According to scalar-relativistic Hartree-Fock, an isolated pair of neutral Ar and Ti atoms (lowest electronic state found, head-on collision, by centre-of-mass energy) (remark: not checked against measurements) has a classical turning point at 1 eV of 2.486 Å, a classical turning point at 3 eV of 2.022 Å, a classical turning point at 10 eV of 1.650 Å, a classical turning point at 30 eV of 1.321 Å, a classical turning point at 100 eV of 0.966 Å and a classical turning point at 300 eV of 0.720 Å.

According to r2SCAN ΔSCF, the O atom (of those within 4 Å) whose 1s level changes most at an O vacancy (charge 0) in amorphous InGaZnO_x (In/Ga/Zn molar ratio 1/3/2) (remark: not checked against measurements; a learned potential made the glass) has an O 1s ⟨ΔE_b⟩ over 18 sites (zero at the mean O binding energy of the film without defects) of 0.22 eV, an E_b(O 1s, lowest of 18 sites) − E_b(O 1s, defect-free film mean) of -0.57 eV, an E_b(O 1s, highest of 18 sites) − E_b(O 1s, defect-free film mean) of 0.90 eV, a 1-sigma scatter of the oxygen 1s core-electron binding energy shift (ΔCEBE) across 18 sites of 0.45 eV, an O 1s XPS binding energy shift from the oxygen average of the defect-free film, mean of the 4 sites coordinated to 2 Ga and 1 Zn of 0.23 eV and an O 1s XPS binding energy shift from the oxygen average of the defect-free film, mean of the 3 sites coordinated to 1 Ga and 3 Zn of -0.27 eV.

According to B2GP-PLYP-D3(BJ)//ωB97X-D3(BJ), the gas-phase dissociation PhNMe2 → C8H10N (SMILES [CH2]N(C)c1ccccc1) + H (parent molecule: N,N-dimethylaniline) (remark: not checked against measurements) has a bond dissociation energy at 0 K of 3.75 eV.

According to DFT-LDA, the fcc Cu Σ11 (113)[1-10] symmetric tilt GB with Mo at the boundary (on Cu sites, solute coverage 1.18 atoms/nm²) (remark: the functionals differ on the solute's moment) has a m_Mo, magnetic moment of the Mo solute of 0.00 μ_B.

According to r2SCAN+rVV10//rev-vdW-DF2, CO adsorbed on Ni/Si-terminated NiSi(111) precovered with 5.2 Si per nm² (1.16 nm² cell) (remark: the same calculation in rev-vdW-DF2 missed its lab check on clean surfaces) has an adsorbate binding energy (negative = attractive) of -1.06 eV and a ΔΔE_ads vs. clean surface (positive = weaker binding) of 0.02 eV.

According to PBEsol ΔSCF on r2SCAN+rVV10 geometries, a C atom (in CHF2; bonded to H and 2 F, and to Ru of the surface) of reacted CF2 (turned into CHF2 (with H from the slab, on Ru)) on Ru(0001), with a full layer of H in fcc hollows (coverage 0.99 per nm²) (remark: its lab check passed, but had no case like this; other products may be lower) has a binding energy of the C 1s photoemission line (zero at the Fermi level, calibrated using one measured line) of 287.18 eV.

At the GGA-PBEsol level, Mg and Nb co-doped wurtzite GaN (8.33% and 4.17% of cation sites, respectively) (unstressed, disorder represented by a single Ga42Mg4Nb2N48 quasirandom cell) (remark: not checked against measurements) shows a kt² of 2.3 %.

At the r²SCAN level, Sn at the coincidence interface of Cu(111) with cubic (3C) SiC(111) terminated by Si (preferred site, area per solute 0.72 nm², surface cell ratio 13:9, relative rotation 13.9°, residual SiC strain -1.4% / -1.4%) (remark: an idealized interface, with no sites tried inside the SiC) shows a distance from the Sn solute to the nearest Si atom of 2.53 Å, a distance from the Sn solute to the nearest Cu atom of 2.59 Å, a distance from the Sn solute to the nearest C atom of 3.48 Å, a Q_Bader(Sn solute) of 0.14 e, a Hirshfeld-projected local moment on the Sn impurity atom of 0.00 μ_B and a site volume of the Sn solute from Voronoi tessellation of 13.8 Å^3.

At the HSE level, interstitial N in α-Al2O3 in R-3c (charge 0, spin 1/2, about C1 symmetry, nucleus: O with 4 Al at 1.86 to 1.99 Å, 2.52 Å from the atom with the most spin) shows an a_iso(¹⁷O) of -4.60 MHz, an electron–nuclear dipolar coupling constant T for ¹⁷O (A∥ = A_iso + 2T) of -1.87 MHz, a quadrupolar coupling constant χ of oxygen-17 of 2.19 MHz, an asymmetry parameter η of 0.55, a Voronoi spin population of the atom of 0.009 electrons and a N_s↑ − N_s↓ in the atom's PAW sphere of 0.001 electrons.

According to dielectric-dependent range-separated hybrid r2SCAN, titanium adatom on free-standing single-layer phosphorene (remark: depends on the cell's size; the same atoms are lower as another defect; such values missed their lab check) has an E(1−/0) - E_VBM of 2.33 eV, an E_CBM - E(1−/0) of -0.18 eV and a charge-state transition energy E(0/-1) on the absolute vacuum scale of -3.43 eV.

At the r²SCAN level, an In atom (bonded to 5 O at 2.08 to 2.26 Å) in amorphous In2O3 (melt-quench model no. 2, without defects) (remark: such values missed their lab check, which had only other elements; a learned potential made the glass) shows a ¹¹⁵In quadrupolar coupling constant C_Q of -122 MHz and an electric field gradient asymmetry parameter of 0.63.

At the ωB97M-V//ωB97X-D3(BJ) level, gaseous NiCl2(AsH3) (name: (arsine)dichloronickel) (remark: not checked against measurements) shows an IP_ad of 9.30 eV, an electron affinity (vertical) of 2.31 eV, an adiabatic electron affinity E_ea of 2.52 eV and a negative-ion vertical detachment energy of 2.75 eV.

According to LAK on r2SCAN geometries, a Zn atom (bonded to 4 O; to 5 O without the defect; 1.99 Å from the defect) at an O vacancy (charge 0; the missing O was bonded to 1 In and 3 Zn; nearest metals In at 1.7 Å, Zn at 2.0 Å, Zn at 2.3 Å, Zn at 2.5 Å and Zn at 3.4 Å) in amorphous In-Ga-Zn oxide (In:Ga:Zn = 3:1:2) (remark: such values missed their lab check; a learned potential made the glass; it may ionize in a larger cell) has a C_Q (e²qQ/h) of ⁶⁷Zn of 12.7 MHz.

At the ωB97M-V//ωB97X-D3(BJ) level, YCl2⁺ formation from gas-phase YCl3 (e⁻ + YCl3 → YCl2⁺ + Cl + 2e⁻) (remark: not checked against measurements) shows a thermochemical threshold at 0 K of 11.91 eV.

According to PBEsol + dilute-defect thermodynamics, the Ti(Al) defect in TiAl3 in I4/mmm (Al on 4d in the ideal crystal, tetragonal D0_22 polymorph) (remark: not checked against measurements) has a low-T effective defect formation energy, E_f^eff, for the on-stoichiometry crystal of 1.71 eV.

According to r2SCAN+rVV10//rev-vdW-DF2, adsorbed CO2 on β-phase Mo2N(001) with a mixed Mo–N termination (remark: the same calculation in rev-vdW-DF2 missed its lab check) has an adsorbate binding energy (negative = attractive) of -2.20 eV and a formation energy (gas-phase references: H2O, CH4, H2) of 0.13 eV.